[r²SCAN+U] O24 P7 V4 (No. 2): minimum P–O interatomic distance = 1.47 angstrom, minimum V–O interatomic distance = 1.85 angstrom
[r²SCAN+U] Ca1 Mo2 O8 Y1 (No. 82): ab-plane effective electron mass = 4.2 m_0, conduction-band effective mass along c = 18 m_0
[DFT-r2SCAN] As1 C1 Ge1 Sc4 (No. 107): real part of the dielectric constant at a wavelength of 633 nm = 10, imaginary part of the dielectric constant at a wavelength of 633 nm = 14
[DFT-r2SCAN] Ag5 Ga3 (No. 25): reflectivity for light of wavelength 450 nm = 74 %, reflectivity for light of wavelength 550 nm = 76 %, reflectivity for light of wavelength 633 nm = 80 %, reflectivity for light of wavelength 650 nm = 81 %
[DFT-r2SCAN] Cu1 La1 S3 Sn1 (No. 11): ΔE_f = -1.23 eV per atom
[DFT-r2SCAN] Ag1 Ga2 La1 Zn1 (No. 119): plasma energy = 5.49 eV, root-mean-square Fermi velocity = 8.21 ×10⁵ m/s, figure of merit ρ_0λ = 14.0 ×10⁻¹⁶ Ω m², minimum plasma frequency = 5.13 eV, ħω_p (max) = 6.16 eV, ρλ product along the best axis = 11.4 ×10⁻¹⁶ Ω m²
[r²SCAN+rVV10] C15H10F2N2O5 (Pc): ΔE_f = -0.32 eV per atom
[r²SCAN+rVV10] C12H12HoNaO12 (No. 20): theoretical density = 2.36 g/cm³
[DFT-r2SCAN] Au6 Ba2 Si1 Sn1 (No. 166): minimum Au–Si interatomic distance = 2.43 angstrom, minimum Au–Sn interatomic distance = 2.74 angstrom, minimum Ba–Au interatomic distance = 3.61 angstrom
[DFT-r2SCAN] Au1 B2 Zr2 (No. 65): ΔE_f = -0.82 eV per atom
[DFT-r2SCAN] Sm2Ru3Sn5 (I-43m): minimum Ru–Sn interatomic distance = 2.71 angstrom, minimum Sm–Sn interatomic distance = 3.03 angstrom
[DFT-r2SCAN] Au1 Cu4 Pt3 (No. 139): K_0 = 200 GPa
[r²SCAN+rVV10] K1 Na1 Te2 Zn1 (No. 15): V_zz at the K nucleus = -1.06 ×10²¹ V/m², electric field gradient asymmetry η at the potassium nucleus = 0.85, absolute value of the nuclear quadrupole coupling constant of potassium = 1.55 MHz, highest zero-field quadrupole resonance frequency of the K nuclei = 0.862 MHz, V_zz at the Na nucleus = -0.32 ×10²¹ V/m², electric field gradient asymmetry η at the sodium nucleus = 0.56
[DFT-r2SCAN] Ni2 Sn1 Ti1 (No. 194): reflectivity for light of wavelength 450 nm = 55 %, reflectivity for light of wavelength 550 nm = 55 %, reflectivity for light of wavelength 633 nm = 56 %, reflectivity for light of wavelength 650 nm = 56 %
[DFT-HSE06] Cu2 Ga1 Nd1 O7 Sr2 (No. 46) (remark: 4f levels left out): calculated energy gap = 2.70 eV
[DFT-r2SCAN] Bi1 Fe1 Se1 (No. 61): elastic constant C11 = 106 GPa, elastic constant C12 = 40.5 GPa, elastic constant C13 = 34.3 GPa, elastic constant C22 = 112 GPa, elastic constant C23 = 42.5 GPa, elastic constant C33 = 86.0 GPa
[r²SCAN+rVV10] Br5 Pb1 Sn1 Tl1 (No. 15): minimum Sn–Br interatomic distance = 2.74 angstrom, minimum Pb–Br interatomic distance = 2.99 angstrom, minimum Tl–Br interatomic distance = 3.19 angstrom
[DFT-r2SCAN] Mn2Fe3 (P4/mmm): DOS(E_F) = 0.52 per eV per atom
[r²SCAN+rVV10 shifted to the HSE06 gap] C15H20Cl2N2Ru (P-1): optical absorption edge at 1 μm⁻¹ (direct transitions only) = 3.79 eV, calculated offset of the absorption onset above the band gap = 0.19 eV, optical absorption edge at 10 μm⁻¹ (direct transitions only) = 4.79 eV, direct-transition absorption coefficient α(589 nm) = 0.00 per μm, photovoltaic efficiency limit of a 0.5 μm film from direct optical transitions = 0.5 %
[DFT-r2SCAN] LaHfN2 (R-3m): absorption cross section per unit volume of a small sphere in water from 400 to 700 nm = 25 μm²/μm³, absorption cross section per unit volume of a small sphere in water from 700 to 1350 nm = 15 μm²/μm³
[DFT-r2SCAN] O1 Sc2 Ti1 Zn1 (No. 123): net magnetization = 0.00 Bohr magnetons per atom
[DFT-HSE06] S3 Sc1 Ti1 (No. 12): calculated energy gap = 1.04 eV
[r²SCAN+rVV10] Ga1 I6 Rb2 Sc1 (No. 148): average volume per atom = 41.2 Å^3/atom
[r²SCAN+rVV10] Ga1 Ge1 Sb1 Se1 (No. 156): ab-plane effective electron mass = 0.23 m_0, conduction-band effective mass along c = 0.13 m_0
[DFT-HSE06] B2 H8 K1 Tl1 (No. 166): calculated direct band gap = 5.69 eV, calculated SOC-corrected band gap = 5.10 eV, calculated smallest direct gap including spin–orbit coupling (SOC) = 5.23 eV
[DFT-r2SCAN] O3 Rb3 Ru1 (No. 63): conduction-band effective mass along c = 12 m_0, a-axis electron effective mass = 20 m_0
[DFT-r2SCAN] Ir4 Sc4 Y5 (No. 87): average volume per atom = 22.7 Å^3/atom
[DFT-r2SCAN] Eu1 In1 Pd1 (No. 62): K_0 = 67 GPa
[DFT-r2SCAN] Au1 Hf1 N1 Zr1 (No. 63): rigidity modulus = 90.0 GPa, elastic modulus = 233 GPa, Poisson's ratio σ = 0.29, theoretical density = 12.7 g/cm³, incompressibility K = 186 GPa, universal elastic anisotropy (A_U) = 0.59
[r²SCAN+rVV10] Ba6 Cu1 N2 (No. 12): avg. Bader vol. (Ba) = 44.6 Å^3, avg. Bader vol. (Cu) = 49.0 Å^3, avg. Bader vol. (N) = 23.8 Å^3
[DFT-r2SCAN] Sr2PdPt3Sb4 (P-4m2), 121Sb Mössbauer spectrum: average isomer shift relative to InSb = 0.51 mm/s
[DFT-r2SCAN] F6 Li1 Ru1 (No. 148): calculated direct band gap = 2.08 eV